First-principles data

At the rev-vdW-DF2//r2SCAN+rVV10 level, the reaction N-H* + Si(NCO)4 → N-Si(NCO)3* + HNCO (first ligand exchange) on β-Si3N4(0001) with respective NH2 and NH surface densities of 6.0 and 6.0 nm⁻² (calculated in a cell of 1.50 square nanometers) (remark: r2SCAN+rVV10 missed its lab check on barriers) shows a ΔE‡ relative to the adsorbed reactants of 0.28 eV, a transition-state energy relative to the separated reactants of -0.29 eV, a reverse activation barrier E_a,r with respect to the adsorbed products of 0.60 eV and an overall kinetic barrier (largest E_later − E_earlier over all pairs of states, counting desorption) of 0.42 eV.

According to r2SCAN, an O atom (bonded to 1 In and 3 Ga; 2.92 Å from the defect) at an O vacancy holding one H (charge +1; as H on metal; the missing O was bonded to 3 Ga; nearest metals Ga at 2.0 Å, Ga at 2.1 Å, Ga at 2.2 Å, In at 3.5 Å and In at 3.7 Å) in a-InGaO (In:Ga = 1:5) (remark: not checked against measurements; a learned potential made the glass; without the cell's charged background, about 0.2 eV higher per unit of positive charge; with the core hole its sign may differ) has a ΔE_B(O 1s, initial state) with respect to the pristine-film O average of 0.53 eV and an initial-state O 1s core-level binding energy shift relative to the same atom in the defect-free structure of 0.00 eV.

According to r2SCAN+rVV10 with HSE06 band edges, Rh on Cd's site in wurtzite CdSe (P63mc) (in the growth that favours it most, with chemical potentials relative to the elements of 0 eV for Rh and -0.58 eV for Cd) (remark: not checked against measurements) has a formation energy at the VBM for charge state +2 of 1.31 eV, a formation energy at the VBM for charge state +1 of 1.38 eV, a formation energy at the VBM for charge state 0 of 1.82 eV, a formation energy at the VBM for charge state -1 of 3.65 eV and a defect formation energy E^f for a mid-gap Fermi level of 1.82 eV.

According to r2SCAN+rVV10, 3-atom zinc cluster on an unsupported MoS2 monolayer with one out of 16 upper-layer S atoms missing (most stable structure that is 3D or stands on the surface) has a minimum Zn-Zn interatomic distance in the cluster of 2.40 Å, a closest contact with a surface S atom of 2.60 Å, a cluster net charge from Bader analysis of 0.74 e, a cluster net spin magnetic moment from Hirshfeld analysis of 0.2 Bohr magnetons and a cluster adhesion energy referenced to the unrelaxed gas-phase cluster in its supported shape (positive means bound) of 3.08 eV.

According to HSE06 ΔSCF on r2SCAN geometries, the aluminum–vacancy complex (AlLa–VO) in hexagonal La2O3 (charge 0, on the O site with 4 La at 2.37 to 2.45 Å, atom: O with 5 La at 2.38 to 2.87 Å, 3.4 Å from the defect) (remark: such values missed their lab check) has an O 1s core-level shift relative to the same site in the perfect crystal of -0.32 eV and an O 1s BE shift referenced to the mean over O sites in the pristine host of -0.59 eV.

At the HSE06 level, a fluorine substitutional on oxygen (FO) in zircon (ZrSiO4) (charge 0, spin 1/2, about Cs symmetry, nucleus: Zr with 8 O at 2.12 to 2.31 Å, 3.63 Å from the atom with the most spin) (remark: hardly checked against measurements for such a metal; this charge is never the stable one; the orbital term is left out, and may be large; the isotropic part lacks core polarization) shows a ⁹¹Zr dipolar hyperfine term T (A∥ = a_iso + 2T) of -0.72 MHz.

At the r2SCAN+rVV10 level, a surface O atom (bonded to Mg, and to C of the adsorbate; 2.0 Å above the adsorbate-free surface's top heavy atom) beside intact adsorbed Mo(CO)6 on bare MgO(100) (coverage 0.71 per nm²) (remark: a bond of the surface opens) shows an O-Mg bond distance of 2.10 Å and a distance from surface O to the bonded C atom of the adsorbate of 1.24 Å.

According to harmonic transition-state theory on r2SCAN+rVV10//rev-vdW-DF2, the surface reaction SiH3Cl* → SiH3* + Cl* on silicon-terminated NiSi2(111) precovered with 5.2 CH2CHCH2/nm² (1.15 nm² of surface per periodic cell) (remark: the same calculation in rev-vdW-DF2 missed its lab check on clean surfaces' barriers; the surface itself rearranges; the layer has a lower arrangement that the search missed; the layer rearranges into a higher form than its reference, and a lower one may exist; the search may have missed a lower arrangement of the layer; only an estimate, as no saddle converged) has a log10 k_f(200 °C) in s⁻¹ of -13.0, a log10 k_f(300 °C) in s⁻¹ of -8.8, a log10 k_f(400 °C) in s⁻¹ of -5.9 and a log10 of the reverse rate coefficient in s⁻¹ per surface site at 300 °C, for unit coverages of the reacting species of -12.9.

According to ωB97X-D3(BJ), the transition state of the gas-phase protolysis MoCp2Cl2 + HI → MoCpCl2I + CpH (triplet path, step 1 of 2) has a d(H–C) for the bond formed by the reaction of 1.38 Å and a Mayer bond order for the hydrogen–carbon bond established in the course of the reaction of 0.41.

At the r2SCAN+rVV10 level, isolated Pb atom on defective free-standing ML 1T-TiS2 (one V_S, upper S sublayer) (adsorption site on approach from below) shows a Bader partial charge of lead of 1.06 e, a distance of closest approach between Pb and S atoms of 2.66 Å and a distance of closest approach between Pb and Ti atoms of 3.25 Å.

According to r2SCAN+rVV10, the reaction Si-C + CH3OH → Si-OCH3 + H-C of one molecule with one Si-C bond in amorphous Si42C10O64 cell representing H-free SiOC with 9 at.% C (for a representative 1.92 Å bond between the Si under attack (bound to 2 O, 2 C) and the leaving-group C (bound to 4 Si, at 100°, 110° and 113° to the bond)) (remark: not checked against measurements; the glass is a bond-switching model) has a ΔE(free molecule + empty glass → pre-reaction complex) of -0.61 eV.

At the r2SCAN level, a Ge dangling bond (backed by three Ge) with added SH near the interface of HfO2 on Ge(001) (0.6 Å into the Ge from interface 2, the lower (001) face of Ge against HfO2) (remark: one site in one model; the site was built around H, so may be tight; a lower structure may be missing; the passivant also bonds to other atoms; includes a wider rearrangement of the stack; a nearby site is lower; a lower state of another sort isn't counted; its depth differs with its charge; not checked against measurements) shows a passivation reaction energy (negative if exothermic) exchanging atoms with orthorhombic S8 and H2 molecules (Fermi level at mid-gap of Ge) of -1.46 eV and a passivation energy with H2S, releasing 1/2 H2 (negative if exothermic, Fermi level at Ge midgap) of -1.18 eV.

According to ωB97M-V/SMD//B3LYP-D4, H3PO4-mediated Si–N bond breaking with H3O⁺ participation in the Si(NH2)(OH)2-N(SiH3)2 cluster model of SiN_x in aqueous media (3 more waters included explicitly, 1 mol dm⁻³ etchant with its components already associated, proceeds associatively) (remark: this method missed its lab check; the change with temperature is unreliable; probably overstates the barrier, as another protonated group would leave first; ωB97M-V's Si-N barriers are far below those from measured etch rates) has an effective activation Gibbs energy at 80 °C (maximum rise above the lowest preceding minimum, reactants included) of 50.1 kJ/mol, a log10 of the reaction rate per bond in 1/s from the Eyring equation at 80 °C with the preassociated etchant complex at 1 M of 5.5, an effective activation Gibbs energy at 160 °C (maximum rise above the lowest preceding minimum, reactants included) of 53.9 kJ/mol and a log10 of the reaction rate per bond in 1/s from the Eyring equation at 160 °C with the preassociated etchant complex at 1 M of 6.5.

At the HSE06 ΔSCF on r2SCAN+rVV10 geometries level, a surface Ti atom (bonded to 5 O, and to Cl of the adsorbate; 0.7 Å below the adsorbate-free surface's top heavy atom; one of 2 alike) beside intact adsorbed TaCl5 on clean anatase TiO2(101) (at a coverage of 0.86/nm²) (remark: its lab check passed, but had no case like this; its calibration, in a metal, may not carry over; less sure, as electrons probably drifted into a level that the hole pulls down; less sure for a transition metal in a compound) shows a Ti 2p3/2 core-level binding energy (CLBE, from the surface's pre-adsorption vacuum level, aligned to one measured peak) of 463.57 eV.

At the DLPNO-CCSD(T)/CBS//B3LYP-D4 plus ωB97M-V/SMD solvation level, the aqueous reaction with reactants H3PO4 and SiH2(OH)(GeH3) and products H2O and P(O)(OH)2(OSiH2GeH3) (un-ionized molecules at 1 M in pure water, without explicit solvation) (remark: checked against only a few measurements) shows a free-energy change ΔG from reactants to products at 25 °C of 2.2 kJ/mol.

At the r2SCAN level, Cu substituting for Si at the coincidence interface of tetragonal MoSi2(110) with Ti-terminated TiN(111) (substituting on the most open Si site, one solute atom per 0.71 nm², matched at 4:9 surface cells, rotated by 0.1°, TiN strained by 0.9% and 0.6%) (remark: not checked against measurements; an idealized interface, with no sites tried inside the TiN) shows an impurity segregation energy with respect to a substitutional lattice site in bulk MoSi2 (negative if bound) of -0.13 eV.

According to r2SCAN+rVV10//rev-vdW-DF2, the reaction Ni(tmeda)Cl2* → Ni(CH3N(CH2)CH2CH2N(CH3)CH3)Cl2* + H* on Ni/Si-terminated NiSi(111) precovered with 7.8 Ni per nm² (1.54 nm² cell, tmeda: tetramethylethylenediamine) (remark: the same calculation in rev-vdW-DF2 missed its lab check on clean surfaces' barriers; may be bound too weakly, as this method favours another spin) has a transition-state level on the energy profile, with the gas-phase reactant as zero of -1.69 eV.

According to harmonic transition-state theory on rev-vdW-DF2, the reaction SiH3CH3* → SiH2CH3* + H* on Si-terminated TaSi2(10-12) precovered with 17.7 Ta per nm² (1.53 nm² cell) (remark: this method missed its lab check on clean surfaces' barriers; the layer has a lower arrangement that the search missed; further bonds break past the saddle) has a log10 of the probability of reaction per surface impingement from the gas at 300 °C of 0.0.

According to r2SCAN+rVV10//rev-vdW-DF2, the reaction Mo((CH3)3CNH2)((CH3)3CN)(NH)* → Mo((CH3)3CN)(NH)* + (CH3)3CNH2* on Mo/N-terminated β-Mo2N(001) (remark: this method puts whole depositions too far uphill; the program warned about an electronic state) has an energy change of the surface reaction, each species adsorbed on its own of -0.56 eV.

According to RPBE on r2SCAN geometries, an extra Zn atom in amorphous Cu50Ta50 (relaxed from the largest voids, mean over sites) (remark: not checked against measurements; a learned potential made the glass) has a solution energy referenced to bulk Zn of 0.38 eV and a solution energy at the easiest hop's saddle against bulk Zn of 1.15 eV.

At the r2SCAN level, tantalum diffusion by exchange with a vacancy in tetragonal Ru2Al3 (I4/mmm) (substitutional on the Al site, paired with an Al vacancy, chemical potentials limited by the elemental phases or spontaneous vacancy formation, competing compounds neglected) (remark: this method missed its lab check; a lower, disordered structure isn't counted; diffusion in real samples may be far faster) shows an E_a for diffusion, equilibrium c_v, Ru-rich of 3.47 eV and an E_a for diffusion, equilibrium c_v, Al-rich of 4.74 eV.

At the HSE06 on r2SCAN geometries level, a Ga atom (bonded to 4 O at 1.81 to 1.91 Å) in amorphous In-Ga-Zn-O (In:Ga:Zn = 3:2:1) (no defects, quench #8) (remark: such values missed their lab check; a learned potential made the glass) shows a ⁷¹Ga quadrupolar coupling constant C_Q of 22.3 MHz.

At the r2SCAN on r2SCAN+rVV10 geometries level, an M-phase (P21/c) Hf0.5Zr0.5O2 (-111) film with 6 layers of metal ions and vacuum on both sides (Hf and Zr in alternate planes, with 2 H2O taken up on each face, doped with 1 Ti for Hf per 44 Å² cell, dopants in the second cation layer at the face with the higher vacuum level before doping) (remark: the same calculation in r2SCAN+rVV10 missed its lab check) shows an E_seg (vs. middle of the film, negative = favorable) of 0.001 eV per Ti.

According to binary-encounter-Bethe (BEB) theory on G0W0 levels//ωB97X-D3(BJ), gaseous Si(OMe)3(OiPr) (name: isopropoxytrimethoxysilane) (remark: not checked against measurements) has an electron-impact total ionization cross section (TICS) at 12 eV of 0.383 Å², an electron-impact total ionization cross section (TICS) at 15 eV of 2.50 Å², an electron-impact total ionization cross section (TICS) at 20 eV of 8.13 Å², an electron-impact total ionization cross section (TICS) at 30 eV of 17.0 Å², an electron-impact total ionization cross section (TICS) at 50 eV of 24.9 Å² and an electron-impact total ionization cross section (TICS) at 70 eV of 27.0 Å².